First-principles data

[HSE] Zn8SSeTe6 (Pmm2), neutral Te-on-Zn antisite (next to 1 S, 1 Se and 2 Te), 32-atom cell: theoretical widest gap in the density of states around E_F = 1.200 eV, theoretical energy gap between occupied and unoccupied states = 0.072 eV